Simulation summary

Crystal  Symmetry  System  Theory  Remark  ħΩ (charge +2, +2/+1 configuration coordinate) [meV]  Franck–Condon shift d_FC in charge state +1, from the geometry of charge state +2 [eV]  Electron–phonon coupling strength (Huang–Rhys factor) in charge state +1, from the geometry of charge state +2  ħΩ (charge +1, +2/+1 configuration coordinate) [meV]  PL FWHM (0 K, electron capture, initial charge +2) [eV]
monoclinic hafnium oxide  P21/c  magnesium substitutional on hafnium (Mg_Hf), net spin 2 μB at charge +2 and 1 μB at charge +1  DD-r2SCAN  the same atoms are lower as another defect; such values missed their lab check  26  1.36  41  29  0.54